DFT results

LaY3O6 (010) (Cm), 7.3 Å thin film; PBEsol; IP: 4.07 eV
Hf3TiSi2C6 (P31m); r2SCAN (remark: doubtful: it includes the strain energy of another functional's geometry); mixing enthalpy with respect to P3m1 HfSiC2 and P3m1 HfTiC2: 58.04 meV per atom
Ge5S2Te3 (Cm), (010) surface, 4.0 Å film; PBEsol; IP: 5.00 eV
clinocervantite (SbO2), (001)-oriented surface, 6.5 Å thin film; PBEsol; surface formation energy: 1.57 J m⁻²
Zn3CdS3Se (Amm2); PBE; calculated density: 4.483 g cm⁻³; mean distance to the closest neighbouring atom: 2.413 Å; a: 3.963 Å; cell parameter along the b axis: 8.003 Å; lattice parameter c: 11.30 Å; mean nearest-neighbour (NN) distance of zinc for a coordination number of 4: 2.410 Å
TaNbAsP (100) (Imm2), 8.4 Å thin film; PBE; work function Φ: 4.70 eV
Te (0001) (P3_121), 10.0 Å thin film; PET-OMat-S (machine-learned potential); surface formation energy: 0.32 J m⁻²
NiNbO4 (P2/c), (010) surface, 10.9 Å film; r2SCAN; IP: 7.96 eV
NbWMo2S8 (Pmm2), point defect H_{i}×, 24-site supercell, all Δμ = 0 relative to the elemental phases; r2SCAN+D3(BJ); E_f: -0.23 eV
Cu3Sn (100) (Pmmn), 8.7 Å thin film; r2SCAN (remark: doubtful: it includes the strain energy of another functional's geometry); surface formation energy: 1.04 J m⁻²
HfZr2CN2 (Imm2); PET-MAD-S 1.6 (machine-learned potential); softest optical mode frequency at q = 0 (negative if unstable): 137.4 cm^-1
L12 MnPt3 (Pm-3m), (111) surface, 4.5 Å film; PBEsol; net magnetization: 1.14 μB per atom